Computed values

r²SCAN run on Fe3V in Pm-3m, No. 221, +1% axial strain along [111] at fixed cross-section (remark: doubtful) finished: calculated energy band gap = 0.00 eV
HSE06 run on Sn2Cu2ScCa in P-3m1, No. 164 finished: calculated energy band gap = 0.00 eV
HSE06 run on V2HfC in Cmmm, No. 65 finished: calculated energy band gap = 0.00 eV
WC run on Al5GaN4P2 in P3m1, No. 156 finished: calculated energy band gap = 0.00 eV
GW (G0W0@PBEsol) run on AsP3 in R3, No. 146 finished: calculated energy band gap = 1.49 eV
HSE06 run on Ga4SeTe5 in R-3m finished: calculated energy band gap = 0.00 eV
r²SCAN run on H2Pb2SOI2 in Cm, No. 8 finished: calculated energy band gap = 2.20 eV
vdW-DF-C09 run on Ti2LiC in Cm, No. 8 finished: calculated energy band gap = 0.00 eV
DD-PBE0 run on CsRb3TeHI in Imm2, +1.5% shear strain between [100] and [010] finished: calculated energy band gap = 3.90 eV
HSE06+D3(BJ) run on HfSeTe in P3m1, No. 156, +2% biaxial strain parallel to (0001) finished: calculated energy band gap = 0.36 eV
PBEsol run on Sc3N2S in Immm finished: calculated energy band gap = 0.00 eV
LDA run on Zn2Pt2YSr in P-3m1, No. 164 finished: calculated energy band gap = 0.00 eV
HSE06 run on Nb2SrBa3O9 in P-3m1, No. 164 finished: calculated energy band gap = 4.45 eV
HSE06 run on Mg2SiO4 in Imma finished: calculated energy band gap = 5.94 eV; vs observed: Mg2SiO4 (forsterite, Pnma): band gap = 8.8 eV
DD-r2SCANH run on Bi2Sb2SSeTe4 in Cm, -2% uniaxial strain along [001] finished: calculated energy band gap = 0.72 eV
HSE06 run on La3YLu2Sb3Bi3 in Cm, No. 8 finished: calculated energy band gap = 0.00 eV
PBE0-1/3 run on SnGeSi4 in P3m1, No. 156, P = 1 GPa finished: calculated energy band gap = 1.73 eV
HSE06 run on Ru3FeCo4 in Im-3m, No. 229 finished: calculated energy band gap = 0.00 eV
HSE06 run on Pt3Au6Zn2Hg in Cmm2 finished: calculated energy band gap = 0.00 eV
HSE06 run on SnMoO4 in P213, No. 198, +3% biaxial strain parallel to (001) finished: calculated energy band gap = 4.00 eV
HSE06 run on WVS2Te2 in P-6m2, No. 187 finished: calculated energy band gap = 0.00 eV
HSE06 run on PbSnSeTe in C2, No. 5 finished: calculated energy band gap = 0.22 eV
evGW0@r2SCAN run on MgCu2GeSe4 in I-42m, +1.5% uniaxial strain along [001] finished: calculated energy band gap = 0.89 eV
DD-r2SCANH run on Ge2N2O in Cc, No. 9 finished: calculated energy band gap = 5.29 eV
TM run on LaAu4Pd in F-43m finished: calculated energy band gap = 0.00 eV
evGW@r2SCAN run on Zr3Pd4Bi2As2 in I-42m finished: calculated energy band gap = 0.51 eV
LDA run on GeAs2STe3 in R3m, No. 160 finished: calculated energy band gap = 0.00 eV
HISS run on Ba2SeH2 in I4/mmm, No. 139, -1% biaxial strain parallel to (100) finished: calculated energy band gap = 3.25 eV
HSE06+D3 run on SnHf2S4Se2 in P-3m1, No. 164, shear strain of +3.6% between the [0001] and [1-100] directions finished: calculated energy band gap = 1.22 eV
LDA run on Ni4TaHfSi4 in Cmmm, No. 65 finished: calculated energy band gap = 0.00 eV
BLYP run on Ga3La2Ba in P4/mmm, No. 123 finished: calculated energy band gap = 0.00 eV
LDA run on NbNaK2O4 in I-4, No. 82 finished: calculated energy band gap = 3.76 eV